WC gives cubic Ca2AuGa (Fm-3m) a density of states within about 0.2 eV of the Fermi energy of 0.530 states/eV per atom, a ⟨vF⟩ of 7.844 10⁵ m/s, a Voigt–Reuss–Hill shear modulus of 23.60 GPa, a Hill-averaged Young's modulus of 61.09 GPa, an elastic modulus C11 of 64.57 GPa and an elastic modulus C12 of 41.88 GPa.
DFT-PBEsol predicts that Nb4WCN4 (P-6m2) has a density of states within about 0.2 eV of the Fermi energy of 0.245 states/eV per atom, a Voigt–Reuss–Hill shear modulus of 216.1 GPa, a Hill-averaged Young's modulus of 534.7 GPa, an elastic modulus C11 of 608.7 GPa, an elastic modulus C12 of 206.3 GPa and an elastic modulus C13 of 161.4 GPa.
DFT-HSE06 predicts that orthorhombic Nb2CSi (Pmn2_1) has a density of states within about 0.2 eV of the Fermi energy of 0.261 states/eV per atom.
HISS gives tetragonal SrAu4ZnIn (I-4m2) a density of states within about 0.2 eV of the Fermi energy of 0.325 states/eV per atom.
AM05 gives Heusler-type Mn3Si a density of states within about 0.2 eV of the Fermi energy of 1.073 states/eV per atom, a ⟨vF⟩ of 1.770 10⁵ m/s, a spin polarization ratio near the Fermi energy of 65.77 % and a largest single-site spin moment (m_max) of 2.034 μB. Experimentally, it has an ordered moment of 0.19 μB (D0_3, for Mn, 4.2 K, B/D sites).
DFT-PBEsol gives ScB4N5 (I-4m2) a density of states within about 0.2 eV of the Fermi energy of 0.217 states/eV per atom.
WC gives orthorhombic Cu3Ni3Sn2 (Fmmm) (-3% isotropic strain within the (100) plane) a density of states within about 0.2 eV of the Fermi energy of 0.512 states/eV per atom.
TPSS gives cubic MnIr3 (Pm-3m) a density of states within about 0.2 eV of the Fermi energy of 1.039 states/eV per atom, a ⟨vF⟩ of 3.564 10⁵ m/s, a spin polarization ratio near the Fermi energy of 62.34 % and a largest single-site spin moment (m_max) of 2.958 μB.
r2SCAN-L predicts that tetragonal MoGe (P4/nmm) has a density of states within about 0.2 eV of the Fermi energy of 0.313 states/eV per atom and a ⟨vF⟩ of 4.394 10⁵ m/s.
DFT-r2SCAN predicts that tetragonal BaCaZn (P4/nmm) has a density of states within about 0.2 eV of the Fermi energy of 0.913 states/eV per atom, a Drude ħω_p (rms average over x, y and z) of 3.319 eV, a basal-plane Drude plasma energy ħω_p of 3.534 eV, a Drude ħω_p (c-axis component) of 2.842 eV, a bulk resistivity × MFP, directional mean of 19.05 10⁻¹⁶ Ω m² and an in-plane ρλ product of 16.52 10⁻¹⁶ Ω m².
DFT-HSE06 gives monoclinic PdAuZn (Cm) (ε_biax = -2.25% in the (001) plane, all other strains zero) a density of states within about 0.2 eV of the Fermi energy of 0.185 states/eV per atom, an energy difference ΔE with respect to the unstrained lattice of 17.52 meV/atom and an average in-plane normal stress (+ tensile, − compressive) of -8.524 GPa.
DFT-r2SCAN gives tetragonal TiAu2 (I4/mmm) (+1.2% isotropic strain within the (100) plane) a density of states within about 0.2 eV of the Fermi energy of 0.448 states/eV per atom, a ⟨vF⟩ of 3.439 10⁵ m/s, a spin polarization ratio near the Fermi energy of 41.84 %, a largest single-site spin moment (m_max) of 0.503 μB, an energy difference ΔE with respect to the unstrained lattice of 1.550 meV/atom and an average in-plane normal stress (+ tensile, − compressive) of 1.166 GPa.
DFT-HSE06 predicts that tetragonal InPdAu6 (I4/mmm) has a density of states within about 0.2 eV of the Fermi energy of 0.250 states/eV per atom.
rev-vdW-DF2 predicts that B11 TiAu has a density of states within about 0.2 eV of the Fermi energy of 0.532 states/eV per atom and a ⟨vF⟩ of 4.225 10⁵ m/s.
DFT (LDA) gives tetragonal CaMnSn (P4/nmm) (using the CaRhSn cell parameters) a density of states within about 0.2 eV of the Fermi energy of 0.898 states/eV per atom, a spin polarization ratio near the Fermi energy of -23.72 % and a largest single-site spin moment (m_max) of 3.440 μB.
DFT-r2SCAN gives monoclinic CaIn4Bi2 (C2/m) a density of states within about 0.2 eV of the Fermi energy of 0.468 states/eV per atom, a Voigt–Reuss–Hill shear modulus of 12.01 GPa, a Hill-averaged Young's modulus of 32.35 GPa, a Poisson's ratio (Voigt–Reuss–Hill average) of 0.347, a polycrystalline P-wave velocity of 2.594 km/s and a polycrystalline transverse sound velocity of 1.257 km/s.
optB88-vdW gives PbGe7 (Pmm2) a density of states within about 0.2 eV of the Fermi energy of 0.075 states/eV per atom.
DFT-HSE06 gives tetragonal AgLa2Y (P4mm) a density of states within about 0.2 eV of the Fermi energy of 1.069 states/eV per atom and a ⟨vF⟩ of 3.405 10⁵ m/s.
PBEsol+SOC gives tetragonal In4NPAs2 (P-42m) a density of states within about 0.2 eV of the Fermi energy of 0.103 states/eV per atom.
BLYP+SOC predicts that cubic Zr2CrAu (Fm-3m) (using the Zr2MoAu cell parameters) has a density of states within about 0.2 eV of the Fermi energy of 1.035 states/eV per atom and a largest single-site spin moment (m_max) of 0.001 μB.
WC predicts that SrLaAg2Ga2 (P-3m1) (+2.4% uniaxial strain along [11-20], other dimensions held) has a density of states within about 0.2 eV of the Fermi energy of 0.925 states/eV per atom.
r2SCAN+SOC predicts that Ba4ZnCd (Cmmm) (-4.5% biaxial strain in the (001) plane) has a density of states within about 0.2 eV of the Fermi energy of 1.003 states/eV per atom, an energy difference ΔE with respect to the unstrained lattice of 19.33 meV/atom and an average in-plane normal stress (+ tensile, − compressive) of -1.626 GPa.
DFT-r2SCAN predicts that Pt2AgZn (P4/mmm) (at 6 GPa) has a density of states within about 0.2 eV of the Fermi energy of 0.295 states/eV per atom.
MS0 predicts that hexagonal VSi2 (ε_biax = +2% in the (11-20) plane, all other strains zero) has a density of states within about 0.2 eV of the Fermi energy of 0.551 states/eV per atom, an energy difference ΔE with respect to the unstrained lattice of 15.66 meV/atom and an average in-plane normal stress (+ tensile, − compressive) of 9.235 GPa.